crystal, space group, method, remark, ΔH_f [eV atom⁻¹], experiment
EuPd2Si2, "I4/mmm, no. 139", DFT-PBEsol, -, -0.9, -
ThP2, P4/nmm, MACE-MPA-0 (machine-learned potential), -, -1.1, -
Fe3SSe2, "P4/nmm, no. 129", DFT (LDA), doubtful: it includes the strain energy of another functional's geometry, -0.5, -
3C-SiC, F-43m, DFT-r2SCAN, doubtful: it includes the strain energy of another functional's geometry, -0.4, "formation enthalpy -65.3 kJ/mol (β, cubic, 298 K)"